{"formula": "amorphous Si₃N₄ with NH₂ and NH surface densities of 4.3 and 4.3 nm⁻², respectively", "case": "surface Si atom (bonded to 3 N, and to N of the adsorbate; 1.4 Å below the adsorbate-free surface's top heavy atom) beside intact adsorbed BuNH2, θ = 0.86 nm⁻²", "xc": "r2SCAN+rVV10", "remark": "one small patch, and a learned potential made the glass; the surface is metastable, as it has a lower form; a bond of the surface opens", "Si-N bond length (min) [Å]": 1.69, "longest Si–N bond length [Å]": 1.71, "Si(surface)-N(adsorbate) bond distance [Å]": 1.89}